First-principles data

* Sn3ZrS8 in No. 10: HSE06@PBE calculated bandgap 1.34 eV